DFT results

## Heusler MnCo2Sb in Fm-3m
hybrid DFT (HSE06) results
remark: without LO-TO splitting
highest phonon wavenumber at q = 0 (without LO–TO splitting): 236 1/cm

## Ag2KPO4 in I-42m, #121
CAM-B3LYP+SOC results
computed direct gap Eg,dir: 6.719 eV

## Ru6Hf2B in Fm-3m, #225
hybrid DFT (HSE06) results
lowest ω_opt(Γ) (< 0 if imaginary): 95.63 1/cm

## MnHg5Se2Te4 in P3m1, #156
vdW-DF-cx results
remark: not the ground state
near-Fermi-level density of states (DOS, window half-width ≈ 0.4 eV): 0.099 states/eV per atom
spin polarization P close to the Fermi level: 4.77 %
maximum local spin moment: 4.233 μ_B

## Ga2AuAgSe4 in I-4, #82
HISS+SOC results
computed band gap: 1.2 eV

## BiFrF6 in R-3, #148
DFT (r2SCAN) results
computed direct gap Eg,dir: 4.090 eV

## BaTiF6 (barium fluorotitanate) in R-3m, #166
PET-OMat-S (machine-learned potential) results
average volume per atom: 15 Å3/atom

## MnCr2Ta in F-43m, #216
DFT (r2SCAN) results
average volume per atom: 13 Å3/atom

## LiNa2BrI2 in Cmcm, #63
hybrid DFT (HSE06) results
remark: doubtful: it includes the strain energy of another functional's geometry
Na3BrI2–Li3BrI2 mixing energy (I4/mmm endmembers as reference): 9.078 meV/atom

## MgGaNiRu in Pmmm, #47
BEEF-vdW results
E_f: -0.3 eV atom⁻¹

## VBiTe in Pmn21
hybrid DFT (HSE06) results
remark: not the ground state
near-Fermi-level density of states (DOS, window half-width ≈ 0.2 eV): 0.305 states/eV per atom
spin polarization P close to the Fermi level: 64.65 %
maximum local spin moment: 2.667 μ_B

## RbAlF4 in P4/mmm
HSE06+BSE results
Eb (lowest direct exciton): 1.615 eV
spectral position of the lowest-energy bright exciton: 8.115 eV
n at 589 nm including e–h interaction: 1.470